Calculations on the neutral point defect v_Mg in tetragonal ordered Mg0.5Zn0.5O (space group I-42d, No. 122) ((001) biaxial strain ε = +0.75%, 32-atom cell, relative to the pure elements) with WC (remark: doubtful: it includes the strain energy of another functional's geometry) yield a defect formation enthalpy ΔH_f of 8.5 eV.
Calculations on a neutral B interstitial in Sr2H3B5O11 (space group C2) (42-atom cell, from the pure elements) with MACE-MPA-0 (machine-learned potential) yield a defect formation enthalpy ΔH_f of 0.0 eV.